| Compound | Space group | Functional | Remark | Result | measured |
|---|---|---|---|---|---|
| La₂Zn₃Hg₃Si₂ | C2 | r2SCAN | - | calculated density 8.933 g cm⁻³; mean nearest-neighbor separation 2.658 Å; length of lattice vector a 6.172 Å; unit-cell edge length b 11.00 Å; lattice parameter c 6.198 Å; β (conventional cell) 90.30 degrees | - |
| LiAgZnGeTe₄ | I4̄ | r2SCAN | - | calculated density 5.283 g cm⁻³; mean nearest-neighbor separation 2.658 Å; length of lattice vector a 6.085 Å; mean interatomic distance between lithium and its 4 nearest neighbouring atoms 2.706 Å; mean interatomic distance between silver and its 4 nearest neighbouring atoms 2.767 Å | - |
| Hg₂Cd₃S₄Se | R3m | r2SCAN | - | calculated density 5.966 g cm⁻³; mean nearest-neighbor separation 2.564 Å; length of lattice vector a 4.208 Å; lattice parameter c 51.48 Å; mean distance between the cadmium site and the 4 closest atoms 2.565 Å | - |
| ZrAgIn | F4̄3m | r2SCAN | - | calculated density 7.696 g cm⁻³; mean nearest-neighbor separation 2.802 Å; length of lattice vector a 6.471 Å; mean distance between the silver site and the 8 closest atoms 2.802 Å | - |
| AuSbSn | P4/nmm | r2SCAN | - | calculated density 9.696 g cm⁻³; mean nearest-neighbor separation 2.833 Å; length of lattice vector a 4.202 Å; lattice parameter c 8.483 Å; mean distance between the antimony site and the 8 closest atoms 3.170 Å | - |
| Cd₂MnTe₃ | P6₃mc | r2SCAN | not the ground state | calculated density 5.360 g cm⁻³; mean nearest-neighbor separation 2.794 Å; length of lattice vector a 4.592 Å; lattice parameter c 22.48 Å; mean distance between the tellurium site and the 4 closest atoms 2.812 Å | - |
| Cd₂SnSiBi₄ | I4̄2m | r2SCAN | - | calculated density 6.973 g cm⁻³; mean nearest-neighbor separation 2.790 Å; length of lattice vector a 6.562 Å; lattice parameter c 13.36 Å; mean distance between the bismuth site and the 4 closest atoms 2.861 Å | - |
| SrScAl2 | Amm2 | PBEsol | - | calculated density 3.142 g cm⁻³; mean nearest-neighbor separation 2.874 Å; length of lattice vector a 4.445 Å; unit-cell edge length b 3.534 Å; lattice parameter c 12.55 Å; mean distance between the scandium site and the 6 closest atoms 2.945 Å | - |
| MnReIr10 | C2/m | r2SCAN | - | calculated density 21.16 g cm⁻³; mean nearest-neighbor separation 2.687 Å; length of lattice vector a 7.677 Å; unit-cell edge length b 7.692 Å; lattice parameter c 6.061 Å; β (conventional cell) 108.5 degrees | - |
| Sr4SbBiO | I4mm | r2SCAN | - | calculated density 5.273 g cm⁻³; mean nearest-neighbor separation 2.883 Å; length of lattice vector a 4.987 Å; lattice parameter c 17.66 Å; mean distance between the antimony site and the 13 closest atoms 3.673 Å | - |
| Ti4GaIn | P-6m2 | r2SCAN | - | calculated density 6.049 g cm⁻³; mean nearest-neighbor separation 2.668 Å; length of lattice vector a 4.621 Å; lattice parameter c 5.581 Å; mean distance between the indium site and the 11 closest atoms 2.893 Å | - |
| AlSe | Pnnm | r2SCAN | - | calculated density 3.297 g cm⁻³; mean nearest-neighbor separation 2.432 Å; length of lattice vector a 5.907 Å; unit-cell edge length b 9.450 Å; lattice parameter c 3.823 Å; mean distance between the aluminum site and the 4 closest atoms 2.475 Å | - |
| Ca₂ZnAs₂ | Cmc2₁ | r2SCAN | - | calculated density 4.136 g cm⁻³; mean nearest-neighbor separation 2.698 Å; length of lattice vector a 4.189 Å; unit-cell edge length b 15.89 Å; lattice parameter c 7.128 Å; mean interatomic distance between zinc and its 4 nearest neighbouring atoms 2.582 Å | - |
| MnFe₃ | Pm3̄m | r2SCAN | - | calculated density 7.217 g cm⁻³; mean nearest-neighbor separation 2.625 Å; length of lattice vector a 3.713 Å; mean distance between the iron site and the 12 closest atoms 2.625 Å | - |
| BaRh₃Ga₂ | P6/mmm | r2SCAN | - | calculated density 8.845 g cm⁻³; mean nearest-neighbor separation 2.656 Å; length of lattice vector a 5.831 Å; lattice parameter c 3.733 Å; mean distance between the gallium site and the 6 closest atoms 2.513 Å | - |
| AlPt₂Zn₂Ga₂ | R3̄m | r2SCAN | - | calculated density 10.56 g cm⁻³; mean nearest-neighbor separation 2.545 Å; length of lattice vector a 4.316 Å; lattice parameter c 20.10 Å; mean distance between the aluminum site and the 14 closest atoms 2.834 Å | - |
| YAgSn | F4̄3m | PBEsol | - | calculated density 7.148 g cm⁻³; mean nearest-neighbor separation 2.877 Å; length of lattice vector a 6.643 Å; mean distance between the yttrium site and the 4 closest atoms 2.877 Å | - |
| Rb2ZrBr5I | I4mm | HSE06 | - | calculated density 3.830 g cm⁻³; mean nearest-neighbor separation 2.933 Å; length of lattice vector a 7.788 Å; lattice parameter c 11.28 Å; mean distance between the rubidium site and the 12 closest atoms 3.927 Å | - |
| Cd₆S₃SeTe₂ | C2/m | PBEsol | - | calculated density 6.790 g cm⁻³; mean nearest-neighbor separation 2.732 Å; length of lattice vector a 13.37 Å; unit-cell edge length b 3.942 Å; lattice parameter c 11.34 Å; β (conventional cell) 115.2 degrees | - |
| Cd₂HgSTe₂ | Cm | r2SCAN | - | calculated density 6.212 g cm⁻³; mean nearest-neighbor separation 2.653 Å; length of lattice vector a 14.87 Å; unit-cell edge length b 4.490 Å; lattice parameter c 6.301 Å; β (conventional cell) 115.1 degrees | - |
| Mg₄AuTl | I422 | r2SCAN | - | calculated density 6.227 g cm⁻³; mean nearest-neighbor separation 2.896 Å; length of lattice vector a 6.710 Å; lattice parameter c 5.906 Å; mean distance between the gold site and the 10 closest atoms 2.907 Å | - |
| HfNb₂TiN₂ | Pm | r2SCAN | - | calculated density 8.979 g cm⁻³; mean nearest-neighbor separation 2.142 Å; length of lattice vector a 4.919 Å; unit-cell edge length b 3.046 Å; lattice parameter c 5.435 Å; β (conventional cell) 91.43 degrees | - |
| ScCu₄In | F4̄3m | r2SCAN | - | calculated density 7.968 g cm⁻³; mean nearest-neighbor separation 2.621 Å; length of lattice vector a 7.014 Å; mean distance between the scandium site and the 16 closest atoms 2.940 Å | - |
| Mg2V4CN | P-3m1 | r2SCAN | - | calculated density 4.450 g cm⁻³; mean nearest-neighbor separation 2.232 Å; length of lattice vector a 2.932 Å; lattice parameter c 13.96 Å; mean distance between the vanadium site and the 3 closest atoms 1.999 Å | - |
| Ba₂Pb₂SbSe₂Br | I4/mmm | r2SCAN | - | calculated density 6.025 g cm⁻³; mean nearest-neighbor separation 3.170 Å; length of lattice vector a 6.643 Å; lattice parameter c 13.10 Å; mean interatomic distance between barium and its 6 nearest neighbouring atoms 3.306 Å; mean interatomic distance between lead and its 6 nearest neighbouring atoms 3.315 Å | - |
| PtLiAgSb | F4̄3m | r2SCAN | - | calculated density 10.46 g cm⁻³; mean nearest-neighbor separation 2.813 Å; length of lattice vector a 6.497 Å; mean distance between the lithium site and the 8 closest atoms 2.813 Å | - |
| MgSiN₂ | R3m | r2SCAN | - | calculated density 3.091 g cm⁻³; mean nearest-neighbor separation 1.779 Å; length of lattice vector a 3.072 Å; lattice parameter c 15.86 Å; mean first-shell distance ⟨R⟩ for the Si site 1.632 Å | MgSiN2 (Pna21): density 3140 kg/m³ (ceramic, 300 K) |
| N2Te3O | Cc | r²SCAN+D3(BJ) | - | calculated density 5.871 g cm⁻³; mean nearest-neighbor separation 1.962 Å; length of lattice vector a 8.882 Å; lattice parameter c 6.915 Å; β (conventional cell) 121.3 degrees; mean first-shell distance ⟨R⟩ for the Te site 2.006 Å | - |
| In₃AlAs₂Bi₂ | P3m1 | r2SCAN | - | calculated density 6.149 g cm⁻³; mean nearest-neighbor separation 2.681 Å; length of lattice vector a 4.448 Å; lattice parameter c 14.80 Å; mean distance between the bismuth site and the 4 closest atoms 2.850 Å | - |
| Cd₂TaAlB₈ | P6/mmm | r2SCAN | - | calculated density 7.089 g cm⁻³; mean nearest-neighbor separation 2.029 Å; length of lattice vector a 3.057 Å | - |
| Ta₂VMo₂ | R3̄m | r2SCAN | - | calculated density 12.53 g cm⁻³; mean nearest-neighbor separation 2.717 Å; length of lattice vector a 4.460 Å; lattice parameter c 13.96 Å; mean distance between the tantalum site and the 14 closest atoms 2.939 Å | - |
| CuPdAg₄ | C2/m | r2SCAN | - | calculated density 10.45 g cm⁻³; mean nearest-neighbor separation 2.796 Å; length of lattice vector a 4.885 Å; unit-cell edge length b 8.527 Å; lattice parameter c 4.856 Å; β (conventional cell) 109.1 degrees | - |